First-principles data

According to MS-B86bl, Au₂SnSb₂ [#166] has a theoretical energy band gap of 0.0 eV. According to r2SCAN+rVV10, a N substitutional on S (N_S) in ordered PtS₀.₂₅Se₁.₅Te₀.₂₅ [#1] (1/4 substitution) has a density of states N(E) averaged over approximately EF ± 0.4 eV of 0.212 states/eV per atom. At the PBE0 level, AgZnCdTlS₄ [#82] (remark: doubtful: it includes the strain energy of another functional's geometry) shows an AgCd₂TlS₄–AgZn₂TlS₄ mixing energy (I-42m endmembers as reference) of -1.637 meV atom⁻¹. At the DFT-PBEsol level, a neutral O interstitial defect (Oᵢ) in B₆PAs₃Sb₂ [#156] (48 atoms per supercell) shows a theoretical energy gap between occupied and unoccupied states of 0.000 eV. According to MS0, the (110) surface plane of Nb₈W₂Mo [#12] (8.5 Å thick film) has a density of states N(E) averaged over approximately EF ± 0.2 eV of 0.892 states/eV per atom. At the DFT (r2SCAN) level, Au substituting for Pd (next to 2 Ga, 2 In and 7 Pd) in Pd8InGa2 [Immm] (1 in 24) shows a density of states N(E) averaged over approximately EF ± 0.4 eV of 0.350 states/eV per atom. According to AK13, modified spinel magnesium orthosilicate has a theoretical maximum gap around the Fermi energy of 6.495 eV and a theoretical energy gap between occupied and unoccupied states of 6.495 eV. Experiment gives Mg2SiO4 (forsterite, Pnma) a band gap of 7.8 eV. According to vdW-DF-cx, W substituting for Nb in VNb2TaC4 [P4/mmm] (1 in 8) (remark: doubtful: it includes the strain energy of another functional's geometry) has a substitution energy E_sub of 1.4 eV. According to DFT (r2SCAN), the (111) surface plane of neptunium(IV) oxide (NpO₂) [#225] (12.3 Å thick film) has a net spin moment of 1.0 μB per atom. At the r2SCAN+SOC level, an Y substitutional on Ca (Y_Ca) in Sr₂CaTaO₆ [#14] (1/4 substitution) shows a density of states N(E) averaged over approximately EF ± 0.4 eV of 0.921 states/eV per atom. At the DFT-PBEsol level, the (010) surface plane of MgCoAs [#62] (5.9 Å thick film) shows a density of states N(E) averaged over approximately EF ± 0.2 eV of 0.845 states/eV per atom. According to DFT-PBEsol, Sc₆Sb₂P [#189] has a B0 of 89 GPa.